SD-Li2PNO2, under biaxial strain of +1% in the (010) plane by r2SCAN -> static dielectric constant 6.4
orthorhombic Al3PAsSb (Imm2) by PBEsol (remark: doubtful) -> static dielectric constant 12.2